Calculated properties

- BaPdBi$_2$ in Cmcm, same cell size and shape as BaPdSb$_2$: DFT (PBEsol) mean density of states in a window of roughly ±0.2 eV centred on E$_F$ 0.288 states/eV per atom
- C$_4$H$_5$BrN$_2$O in P-1, P = 2 GPa: rVV10 (remark: doubtful) electron band mass 2.75 m0
- SrPr$_2$Sc$_2$O$_7$ in I4/mmm: HSE06 hybrid DFT magnetization M 0.33 Bohr magnetons per atom
- CoNiGe$_2$ in P2$_1$/m: HSE06 hybrid DFT mean density of states in a window of roughly ±0.2 eV centred on E$_F$ 0.273 states/eV per atom